Formula; Symmetry; System; expt.; Theory; Result
ordered Mg₀.₅Cd₀.₂₅Zn₀.₂₅O; P4mm; -; -; MACE-MPA-0+D3(BJ) (machine-learned potential); formation energy -2.08 eV per atom
CoPt2NiSi2; R3m; +1.5% biaxial strain in the (0001) plane; -; r2SCAN; volume 13.7 A^3/atom
AgLu₂OP₂; C2/m; -; -; PBEsol; volume 17.1 A^3/atom
SrCdZn₂In intermetallic; Imm2; -; -; HSE06; formation energy -0.25 eV per atom
zirconium sulfide ZrS₂; P6₃mc; +2.4% uniaxial strain along [0001]; unstrained ZrS2 (P-3m1): band gap = 1.7 eV; r2SCAN+D3(BJ); calculated bandgap energy 1.38 eV
rubidium gold iodide Rb₃AuI₂; Immm; -; -; HSE06; calculated minimum direct energy gap 3.919 eV
titanium iridium germanide TiIrGe; P6̄m2; -0.75% uniaxial strain along [0001]; -; r2SCAN; "length of lattice vector a 4.258 Å; lattice constant c 2.844 Å; volumetric mass density 11.63 g/cm3; mean nearest-neighbor separation 2.585 Å; shortest Ti–neighbor distance in the first coordination shell 2.840 Å; first-shell Ti bond distance (max.) 2.844 Å"
ILiO₃; Pmn2₁; -; ILiO3 (hexagonal, P63): refractive index = 1.883 (at 633 nm); PBEsol; "refractive index at 193 nm 1.770; imaginary refractive index (193 nm) 1.269; n_avg (long-wavelength limit, mean over directions) 1.942"